When a Se-on-O substitution (SeO) in hexagonal lanthana (P-3m1) (at the 1a Wyckoff position with 6 La + 6 O neighbours, average distance 2.94 Å) is calculated with HSE06 (remark: this charge state isn't settled), the shortest Se–La separation, defect charge -1 is 2.89 Å, the off-center distance of the Se dopant, charge state -1 is 0.00 Å, the shortest Se–La separation, defect charge -2 is 2.88 Å and the off-center distance of the Se dopant, charge state -2 is 0.00 Å.